DFT results

rhombohedral C2 Mn1 O6 (R-3), two-dimensional crystal, 4 layers
functional: rVV10
energy of cleavage: 0.33 J m⁻²

orthorhombic Al2 O4 Sr1 (Ama2)
functional: PBEsol
enthalpy of formation: -3.07 eV atom⁻¹
measured: Al2 O4 Sr1 (P21): formation enthalpy -554.98 kcal/mol (298 K)